Calculated properties

PBEsol ΔSCF on r2SCAN+rVV10 geometries predicts that a C atom (in C7H9O3Ru; bonded to H, 2 C and Ru; one of 2 alike) of the adsorbed product of the step O-Ru(EtCp)* + O3 → O-Ru(EtCpO3)* (earlier: Ru(EtCp)(dmpd) binds at O-H and loses dmpd as Hdmpd; dmpd = 2,4-dimethylpentadienyl) on SiO2(101) (α-cristobalite, single SiOH: 4.9 nm⁻²) (coverage 0.61 per nm²) (remark: its lab check passed, but had no case like this; the product may have lower forms) has a C 1s BE (vs. E_vac of the adsorbate-free surface, one-point calibration to experiment) of 290.23 eV.
optB88-vdW//rev-vdW-DF2 predicts that the reaction SiH3CH3* → SiH2CH3* + H* on Si-terminated IrSi(011) (axes b < a < c) precovered with 4.4 PF3 per nm² (1.57 nm² cell) (remark: the same calculation in rev-vdW-DF2 missed its lab check on clean surfaces' barriers; the clean surface's value is doubtful) has a transition-state energy relative to that on the clean surface, both referenced to the gas phase of 0.27 eV.
ωB97M-V//r2SCAN+rVV10 gives the etch reaction CdF2(s) + 2 NH3(g) → CdF2(NH3)2(g) of crystalline CdF2 (Fm-3m) (remark: only r2SCAN+rVV10 has a lab check's verdict) an energy of the overall reaction per atom removed of 1.64 eV.
RPBE on r2SCAN geometries gives Zn migration by the vacancy mechanism in TaN (P-62m) (on Ta's site, paired with a vacancy of Ta, rich limits set by the pure elements or spontaneous vacancies, ignoring other compounds) (remark: the same calculation in r2SCAN missed its lab check; may not be converged with the cell's size; diffusion in real samples may be far faster) an activation energy of diffusion with equilibrium vacancies, Ta-rich of 5.98 eV and an activation energy of diffusion with equilibrium vacancies, N-rich of 4.02 eV.
HSE06-D3(BJ)//r2SCAN+rVV10 gives the reaction NH2* + H2O2 → OOH* + NH3 (surface group's replacement) on amorphous Si3N4 with 4.3 NH2 and 4.3 NH per nm² (1.16 nm² cell) (remark: one patch of a glass that a learned potential made) a calculated pre-reaction bandgap of the thin slab with surface states included of 4.34 eV, an E_HOMO (slab, vs. vacuum, before reaction) of -5.17 eV and a slab LUMO energy relative to vacuum before the reaction step of -0.83 eV.
DFT (LDA) gives cation-codoped polar orthorhombic HfO2 containing Mg (3.12% of cation sites) and W (3.12% of cation sites) (stress-free, one quasi-random Hf30MgWO64 cell, uniform polarization reversal with oxygen crossing the cation planes, through Pbcm) (remark: not checked against measurements) an activation barrier for ferroelectric switching of 159.8 meV per formula unit, a ΔE(reversed − initial), same dopant site occupancy of -0.6 meV per formula unit and a half of the polarisation reversal 2P_s along the c-axis of 68.2 μC cm⁻².
DFT-HSE06 predicts that Fe-for-B substitution in a suspended h-BN monolayer (remark: such sites, shapes and spins missed their lab check) has a shortest Fe–N bond length, charge state -1 of 1.88 Å and a Bader charge of the Fe atom in charge state -1 of 1.18 e.
LAK on r2SCAN geometries predicts that an In atom (neighbours O at 2.00, 2.05 and 2.23 Å; nearest metal In at 3.07 Å; 2.52 Å from the defect) with the most spin in its sphere at an O vacancy holding one H (charge 0; as H on metal; the missing O was bonded to 1 In and 3 Zn; nearest metals Zn at 1.9 Å, Zn at 2.1 Å, Zn at 2.3 Å, In at 2.5 Å and Ga at 3.7 Å) in melt-quenched amorphous InGaZnO4 (quench rate 270 K/ps) (remark: a learned potential made the glass; the structure isn't a minimum in HSE06; this form is never the stable one in HSE06) has an atomic s spin population ρs in the PAW sphere of 0.178 electrons, a p contribution to the atom's net spin in its projector augmented-wave (PAW) sphere of 0.109 electrons and a d-orbital spin population in the atom's PAW sphere of -0.008 electrons.
HSE06 ΔSCF on r2SCAN+rVV10 geometries predicts that an O atom (in C10H14InO4; bonded to C and In; one of 4 alike) of the adsorbed product of the step O-H* + In(acac)3 → O-In(acac)2* + Hacac on hydroxylated wurtzite ZnO(0001) surface with 5.6 OH per nm² in bridge sites (coverage 0.92 per nm²) (remark: not checked against measurements; the slab has an unscreened polarization field; the product may have lower forms) has a core-level O 1s binding-energy shift (relative to O bonded to C and In in gaseous In(acac)3) of -1.49 eV.
PBEsol on HSE06 geometries gives a B–H defect pair (B_Si–H_i) in hafnium silicate (I41/amd, No. 141) (charge +1, spin 1/2, about C1 symmetry, nucleus: O with 1 B at 1.41 Å and 2 Hf at 2.17 to 2.28 Å, 2.44 Å from the atom with the most spin) a ¹⁷O Fermi contact term of -6.61 MHz, an electron–nuclear dipolar coupling constant T for ¹⁷O (A∥ = A_iso + 2T) of -20.7 MHz, an electric quadrupole interaction constant eQV_zz/h of O-17 of -3.10 MHz and an atomic spin population (Voronoi partitioning) of 0.132 electrons.
DFT-HSE06 predicts that an O vacancy with added 2 H near the interface of HfO2/SiO2 on Si(001) (model 2) (0.0 Å into the Si from interface 1, the upper (001) face of Si against SiO2) (remark: one site in one model; this method missed its lab check) has an A_iso(29Si) of the atom with the highest spin population, q = +1 of -196.9 MHz.
DFT-HSE06 predicts that C on O's site in monoclinic ZrO2 (P21/c) (on the O site with 3 Zr neighbours at a mean 2.09 Å, net spin 0 μB at charge +4 and 1 μB at charge +3) (remark: it has rearranged away from the named sites; the host also self-traps holes; such values missed their lab check) has a FWHM at 0 K of the luminescence from hole capture by a centre of charge +3 of 0.58 eV.
harmonic transition-state theory on r2SCAN+rVV10//rev-vdW-DF2 predicts that the reaction Ru(dmpd)2* → Ru(CH3C(CH)CHC(CH2)CH3)(dmpd)* + H* on Ru(0001) precovered with 1.3 dmpd per nm² (1.59 nm² cell, dmpd: 2,4-dimethylpentadienyl) (remark: the same calculation in rev-vdW-DF2 missed its lab check on clean surfaces' barriers; any barrier to entering the layer is left out; may be too fast, as any rise to the separated fragments isn't counted) has a log10 of the reactive sticking coefficient at 300 °C, neglecting site blocking by the layer of 0.0.
r2SCAN-D4 on a saddle from the learned potential OrbMol-v2 gives the gas-phase proton-transfer reaction Hf(CH3O)4 + HBr → Hf(CH3O)3Br + CH3OH (remark: not checked against measurements; DFT didn't confirm this saddle) an electronic energy change from the separated reactants to the transition structure on the singlet potential energy surface of -36.7 kJ/mol.
r2SCAN+rVV10 predicts that polar orthorhombic (Pca21) Hf0.5Zr0.5O2 with Y on 6.25% of the cation sites and Cl on 3.12% of the anion sites (stress-free, one quasi-random Hf15Zr15Y2O62Cl2 cell) (remark: not checked against measurements) has a K_VRH of 201 GPa and a shear modulus G (VRH) of 106 GPa.
HSE06 on r2SCAN geometries predicts that an O atom (neighbours In at 2.12 Å (which has 5 O), In at 2.13 Å (6 O), In at 2.22 Å (4 O), In at 2.52 Å (6 O); 3.56 Å from the defect) at an O vacancy holding one H (charge -1; as H on metal; the missing O was bonded to 3 In; nearest metals In at 1.8 Å, In at 2.2 Å, In at 2.2 Å, In at 2.9 Å and In at 3.6 Å) in amorphous In-Ga-Zn oxide (In:Ga:Zn = 10:1:1) (remark: such values missed their lab check; a learned potential made the glass; it may ionize in a larger cell; metals trap two of the electrons, and in HSE06 such forms are almost never as stable as charge +1) has a C_Q (e²qQ/h) of ¹⁷O of 1.93 MHz and an electric field gradient asymmetry parameter of 0.65.